Simulation summary

compound & space group & case & theory & result \\
\hline
PtCu(11-20) surface & P-6m2, #187 & 5.5-Å-thick slab & PW91 & calculated bandgap energy 0.00 eV \\
trinickel silicide(111) surface & Pm-3m, #221 & 6.1-Å-thick slab & DFT (LDA) & density of electronic states g(E) within roughly 0.2 eV on either side of the Fermi level 1.036 states/eV per atom \\